First-principles data

formula & functional & remark & E$_{m}$ of the Li–vacancy complex on Rh sites, ∥ [001] [eV] & E$_{m}$ of the Li–vacancy complex on Rh sites, ∥ [1$\bar{2}$0] [eV] & E$_{m}$^[001] (Li interstitial/interstitialcy) [eV] & E$_{m}$^[1$\bar{2}$0] (Li interstitial/interstitialcy) [eV] \\
\hline
Li grain-boundary diffusion in fcc Rh along the Σ5 (210)[001] symmetric tilt boundary & DFT-PBEsol & the same calculation in r2SCAN missed its lab check & 1.42 & 1.82 & 1.53 & 2.01 \\